First-principles data

| crystal | symmetry | theory | result |
|---|---|---|---|
| monoclinic As₄O₅Cl₂ | P2₁/c, no. 14 | r2SCAN+rVV10 | n(As 4s) per atom summed over filled states 1.5; centre of gravity of the occupied As 4s states with respect to the top of the valence band -7.24 eV; n(As 4p) per atom summed over filled states 1.7; centre of gravity of the occupied As 4p states with respect to the top of the valence band -3.99 eV; n(O 2p) per atom summed over filled states 4.9; centre of gravity of the occupied O 2p states with respect to the top of the valence band -3.48 eV |
| ZnMnO2 | I-42d | r2SCAN+U | bulk modulus divided by modulus of rigidity 4.18; compressional wave velocity 5.90 km/s; vt 2.51 km/s; vm 2.84 km/s; θ_Debye 364 K; minimum lattice thermal conductivity 1.1 W/m-K |
| rhombohedral NaBi₂OsO₆ | R3, no. 146 | r2SCAN | calculated minimum vertical gap between the valence and conduction bands 1.20 eV; calculated band gap with SOC 0.73 eV |
| cubic K₂LiLuCl₆ | Fm3̄m, no. 225 | r2SCAN+rVV10 shifted to the HSE06 gap | n(0) 1.70; high-frequency dielectric constant ε∞ 2.88; refractive index at 589 nm 1.72; νd 43; lowest photon energy with direct absorption coefficient α_dir ≥ 1 μm⁻¹ 6.69 eV; calculated energy difference ΔE (absorption onset minus band gap) 0.16 eV |